[DFT (PBEsol)] Mg3V2O8 (space group Cmce), Ca substituting for Mg (site 2 of 2), 1 in 6: ΔE_sub = -0.6 eV
[DFT (r2SCAN)] L21 TiCu2Al, Cr replacing Cu (Cr_Cu), substituted fraction x = 1/16: ΔE_sub = 0.8 eV
[DFT (r2SCAN)] MoIr3O8 (space group R-3), Cl replacing O (Cl_O) (next to 3 Ir), substituted fraction x = 1/16: ΔE_sub = 2.8 eV
[TM] BaLaAgS3 (space group Cmcm), Sb replacing S (Sb_S) (5-fold site), substituted fraction x = 1/18 (remark: doubtful: it includes the strain energy of another functional's geometry): ΔE_sub = 3.1 eV
[PBEsol+D3(BJ)] CdHg2Zn2Se5 (space group F222), Sb replacing Se (Sb_Se) (next to 2 Hg and 2 Zn), substituted fraction x = 1/15 (remark: doubtful: it includes the strain energy of another functional's geometry): ΔE_sub = 2.0 eV
[r2SCAN+D3(BJ)-ATM] NaCl-type GaN, vanadium replacing Ga, substituted fraction x = 1/16 (remark: doubtful: the run may have ended in a false, metastable or unconverged electronic or spin state): ΔE_sub = -1.1 eV
[hybrid DFT (HSE06)] ScRhAu2 (space group I4/mmm), Zr replacing Sc (Zr_Sc), substituted fraction x = 1/9: ΔE_sub = -0.1 eV
[DFT (PBEsol)] Y6In2N (space group Fm-3m), Ge replacing In (Ge_In), substituted fraction x = 1/8 (remark: doubtful): ΔE_sub = 0.0 eV
[DFT (r2SCAN)] La3MnGaSe7 (space group P63), Te substituting for Se (site 2 of 3), 1 in 28 (remark: not the ground state): ΔE_sub = 0.8 eV
[rVV10] ZrSn3S6Se2 (space group P3m1), As replacing Se (As_Se) (next to 3 Zr), substituted fraction x = 1/6: ΔE_sub = 2.1 eV
[DFT-LDA] zinc blende GaP (space group F-43m), Bi replacing P (Bi_P), substituted fraction x = 1/16 (remark: doubtful: it includes the strain energy of another functional's geometry): ΔE_sub = 1.6 eV
[r2SCAN+rVV10] Fr2AsCl5 (space group I4mm), S replacing Cl (S_Cl) (site 2 of 2), substituted fraction x = 1/20 (remark: doubtful: it includes the strain energy of another functional's geometry): ΔE_sub = 2.4 eV
[DFT (PBEsol)] SrPt2GaAl (space group I-4m2), Pd substituting for Pt, 1 in 10: ΔE_sub = 0.5 eV
[hybrid DFT (HSE06)] 2H-TaS2, Si replacing S (Si_S), substituted fraction x = 1/16 (remark: doubtful: it includes the strain energy of another functional's geometry): ΔE_sub = 3.5 eV
[WC] Zr6NiCl15 (space group Im-3m), Te substituting for Cl (site 1 of 2), 1 in 30 (remark: doubtful: it includes the strain energy of another functional's geometry): ΔE_sub = 2.2 eV
[DFT (PBEsol)] Zr2Ti2VN5 (space group R3m), C substituting for N (next to 3 V and 3 Zr), 1 in 20: ΔE_sub = 1.4 eV